## V_O + 2H defect close to the Al2O3/Ge(001) interface, 0.4 Å deep in a-Al2O3 from interface 1 (top (001) surface of Ge)
HISS results
remark: one site in one model; includes a wider rearrangement of the stack; the carrier is trapped on other atoms nearby; its rebonding leaves an atom further out short of a bond; not checked against measurements
total binding energy with respect to 2 isolated H atoms (positive = stable), with the charge state held at -1: 5.07 eV
total binding energy with respect to 2 isolated H atoms (positive = stable), with the charge state held at -2: 4.73 eV

## V_N + 2H defect close to the Al2SiO5/GaN(0001) interface, depth 1.5 Å in the GaN, Ga-polar (0001) face against Al2SiO5, interface 1
HSE06 results
remark: one site in one model; the defect moves or rebonds away from this site; includes a wider rearrangement of the stack; the passivant doesn't stay bonded at the defect; an unsure charge correction; not checked against measurements
Eb relative to 2 isolated H atoms (Eb > 0 if bound), EF at the valence band maximum of GaN: 6.39 eV

## S vacancy with 2 H atoms added near the interface between amorphous SiO2 and monolayer MoS2, defect depth 1.5 Å from interface 1, host monolayer MoS2
HSE06+D3(BJ) results
remark: one site in one model; a broken-symmetry spin state; not checked against measurements
total binding energy with respect to 2 isolated H atoms (positive = stable), with the charge state held at -1: 5.10 eV
binding energy (positive if bound) relative to 2 free H atoms (Fermi level at the CBM of monolayer MoS2): 5.10 eV

## missing gallium atom with 2 added H near the interface of amorphous HfO2 on amorphous InGa3Zn2O8, 3.0 Å from interface 1 on the amorphous InGa3Zn2O8 side
HISS results
remark: one site in one model; the defect moves or rebonds away from this site; includes a wider rearrangement of the stack; a lower state of another sort isn't counted; the passivant doesn't stay bonded at the defect; an unsure charge correction; not checked against measurements
energy released on binding 2 free H atoms, for EF = E_VBM of amorphous InGa3Zn2O8: 9.63 eV

## an N vacancy with added 2 H near the interface of pseudomorphic Al0.25Ga0.75N on GaN(0001), 1.0 Å into the Al0.25Ga0.75N from interface 1, the Ga face, (0001), of GaN against Al0.25Ga0.75N
HSE06 results
remark: one site in one model; not checked against measurements
energy released on binding 2 free H atoms, EF at mid-gap of GaN: 4.06 eV
Eb(2 H), free-atom reference, positive if bound, EF at EC(GaN): 3.98 eV

## an O vacancy with added 2 H near the interface of amorphous HfO2 on amorphous SiO2, 1.2 Å into the amorphous HfO2 from interface 1
HSE06 results
remark: one site in one model; not checked against measurements
total binding energy with respect to 2 isolated H atoms (positive = stable), with the charge state held at 0: 5.77 eV
passivation energy gain relative to 2 free H atoms (positive = bound), for the Fermi level at EC in a-HfO2: 5.77 eV

## V_O + 2H defect close to the HfO2/Si(001) interface, 2.7 Å deep in a-HfO2 from interface 1 (top (001) surface of Si)
r2SCAN results
remark: one site in one model; a nearby site is lower; a lower state of another sort isn't counted; a lower structure may be missing; not checked against measurements
total binding energy with respect to 2 isolated H atoms (positive = stable), with the charge state held at +2: 5.05 eV
dissociation energy into 2 free H atoms, Fermi level at the VBM of Si: 5.05 eV
dissociation energy into 2 free H atoms, Fermi level at midgap of Si: 5.05 eV
Eb relative to 2 isolated H atoms (Eb > 0 if bound), EF at the conduction band minimum of Si: 5.32 eV

## V_N + 2H defect close to the Al2O3/GaN(0001) interface, depth 6.2 Å in the GaN, N-polar (000-1) face against Al2O3, interface 2
r2SCAN results
remark: one site in one model; not checked against measurements
total binding energy with respect to 2 isolated H atoms (positive = stable), with the charge state held at +2: 4.02 eV
total binding energy with respect to 2 isolated H atoms (positive = stable), with the charge state held at +1: 4.43 eV
total binding energy with respect to 2 isolated H atoms (positive = stable), with the charge state held at 0: 4.06 eV
total binding energy with respect to 2 isolated H atoms (positive = stable), with the charge state held at -1: 4.12 eV
energy released on binding 2 free H atoms, EF at mid-gap of GaN: 4.43 eV
Eb(2 H), free-atom reference, positive if bound, EF at EC(GaN): 4.41 eV